aniline adsorbed on hydroxylated monoclinic ZrO2(001), with 7.5 bridging OH per nm², coverage 0.93 per nm², intact | r2SCAN+rVV10 | E_def,surf: 0.39 eV | distortion energy of the adsorbate, E_dist,ads: 0.02 eV | interaction energy of the deformed adsorbate and surface: -1.62 eV | E_c^nl contribution to E_ads: -0.40 eV
EtOH adsorbed on GaN(0001), with three Cl for every four top Ga atoms, coverage 0.95 per nm², intact | r2SCAN+rVV10 (remark: the slab has an unscreened polarization field; a bond of the surface opens) | E_def,surf: 1.44 eV | distortion energy of the adsorbate, E_dist,ads: 0.11 eV | interaction energy of the deformed adsorbate and surface: -2.37 eV | E_c^nl contribution to E_ads: -0.28 eV
MoF6 adsorbed on the bare (111) facet of Al, coverage 0.91 per nm², intact | r2SCAN+rVV10 (remark: at best metastable, as a reacted form is lower in r2SCAN+rVV10) | E_def,surf: 0.19 eV | distortion energy of the adsorbate, E_dist,ads: 3.05 eV | interaction energy of the deformed adsorbate and surface: -6.88 eV | E_c^nl contribution to E_ads: -0.23 eV
bare Ge(111)-(2×2) with adatoms and rest atoms, with adsorbed O2, coverage 0.60 per nm², intact | r2SCAN+rVV10 (remark: at best metastable, as a reacted form is lower in r2SCAN+rVV10; a bond of the surface opens) | E_def,surf: 1.74 eV | distortion energy of the adsorbate, E_dist,ads: 1.46 eV | interaction energy of the deformed adsorbate and surface: -4.00 eV | E_c^nl contribution to E_ads: -0.13 eV | ZPE change on adsorption: 0.04 eV | top harmonic vibrational wavenumber of the adsorbate: 770 cm⁻¹
PH3 adsorbed on amorphous Si3N4 with 4.3 F and 4.3 NH per nm², coverage 0.86 per nm², intact | r2SCAN+rVV10 (remark: one small patch, and a learned potential made the glass; the surface is metastable, as it has a lower form) | E_def,surf: 0.01 eV | distortion energy of the adsorbate, E_dist,ads: 0.00 eV | interaction energy of the deformed adsorbate and surface: -0.36 eV | E_c^nl contribution to E_ads: -0.17 eV | ZPE change on adsorption: 0.04 eV | top harmonic vibrational wavenumber of the adsorbate: 2421 cm⁻¹
NF3 adsorbed on the bare (100) facet of Cu, coverage 0.99 per nm², intact | r2SCAN+rVV10 (remark: at best metastable, as a reacted form is lower in r2SCAN+rVV10) | E_def,surf: 0.01 eV | distortion energy of the adsorbate, E_dist,ads: 0.00 eV | interaction energy of the deformed adsorbate and surface: -0.29 eV | E_c^nl contribution to E_ads: -0.19 eV | ZPE change on adsorption: 0.01 eV | top harmonic vibrational wavenumber of the adsorbate: 976 cm⁻¹
WF6 adsorbed on bare TiC(100), coverage 0.82 per nm², intact | r2SCAN+rVV10 (remark: at best metastable, as a reacted form is lower in r2SCAN+rVV10) | E_def,surf: 0.65 eV | distortion energy of the adsorbate, E_dist,ads: 4.05 eV | interaction energy of the deformed adsorbate and surface: -7.03 eV | E_c^nl contribution to E_ads: -0.52 eV
atomic S adsorbed on bare monoclinic HfO2(-111), coverage 0.76 per nm² | r2SCAN+rVV10 | E_def,surf: 0.71 eV | interaction energy of the deformed adsorbate and surface: -3.39 eV | E_c^nl contribution to E_ads: -0.19 eV | ZPE change on adsorption: 0.05 eV | top harmonic vibrational wavenumber of the adsorbate: 754 cm⁻¹
2,2,6,6-tetramethyl-3,5-heptanedione (enol) adsorbed on hydroxylated anatase TiO2(001), with 4.7 terminal OH per nm², coverage 0.39 per nm², intact | r2SCAN+rVV10 (remark: the real surface's reconstruction is left out) | E_def,surf: 0.10 eV | distortion energy of the adsorbate, E_dist,ads: 0.07 eV | interaction energy of the deformed adsorbate and surface: -1.29 eV | E_c^nl contribution to E_ads: -0.53 eV
CO on the unpassivated, W-terminated (0001) surface of WC, coverage 1.14 per nm², intact | r2SCAN+rVV10 | E_def,surf: 0.11 eV | distortion energy of the adsorbate, E_dist,ads: 0.98 eV | interaction energy of the deformed adsorbate and surface: -3.09 eV | E_c^nl contribution to E_ads: -0.22 eV | ZPE change on adsorption: 0.05 eV | top harmonic vibrational wavenumber of the adsorbate: 1360 cm⁻¹
Ta(NMe2)5 adsorbed on Si(111), with one Cl on each top Si atom, coverage 0.87 per nm², intact | r2SCAN+rVV10 (remark: the gap nearly closes, so it's sensitive to the cell and method) | E_def,surf: 0.00 eV | distortion energy of the adsorbate, E_dist,ads: 0.06 eV | interaction energy of the deformed adsorbate and surface: -0.64 eV | E_c^nl contribution to E_ads: -0.53 eV
SiH3(NMe2) adsorbed on AlN(10-10), with one OH on each top Al and one H on each top N, coverage 1.08 per nm², intact | r2SCAN+rVV10 (remark: the surface is metastable, as it has a lower form) | E_def,surf: 0.11 eV | distortion energy of the adsorbate, E_dist,ads: 0.01 eV | interaction energy of the deformed adsorbate and surface: -0.68 eV | E_c^nl contribution to E_ads: -0.29 eV
CH3CH2SH(ads) on the clean (100) face of NiO, coverage 0.73 per nm², intact | r2SCAN+rVV10 (remark: no Hubbard U) | E_def,surf: 0.10 eV | distortion energy of the adsorbate, E_dist,ads: 0.03 eV | interaction energy of the deformed adsorbate and surface: -1.14 eV | E_c^nl contribution to E_ads: -0.33 eV
magnesocene on pristine platinum (111), coverage 0.94 per nm², intact | r2SCAN+rVV10 (remark: partly dissociated, with a bond stretched by over 18%) | E_def,surf: 0.48 eV | distortion energy of the adsorbate, E_dist,ads: 5.05 eV | interaction energy of the deformed adsorbate and surface: -8.69 eV | E_c^nl contribution to E_ads: -1.05 eV
HBr adsorbed on a free monolayer of MoSe2, coverage 0.66 per nm², intact | r2SCAN+rVV10 | E_def,surf: 0.00 eV | distortion energy of the adsorbate, E_dist,ads: 0.00 eV | interaction energy of the deformed adsorbate and surface: -0.18 eV | E_c^nl contribution to E_ads: -0.11 eV | ZPE change on adsorption: 0.02 eV | top harmonic vibrational wavenumber of the adsorbate: 2456 cm⁻¹